| Formula | Symmetry | Method | Shear modulus [GPa] | Young's modulus [GPa] |
|---|---|---|---|---|
| RbSm(CO3)2 | C2/c | r2SCAN+rVV10 | 25 | 67 |
| orthorhombic EuRhIn2 | Cmcm | DFT (r2SCAN) | 26 | 69 |